First-principles data

DFT-PBEsol predicts that substitutional Cl–V_Rh pair diffusion along the Σ3 (111)[1-10] symmetric tilt grain boundary in CsCl-type RhAl (remark: not checked against measurements) has an energy change on moving the defect from bulk RhAl to the boundary (negative if energetically favourable) of -1.57 eV.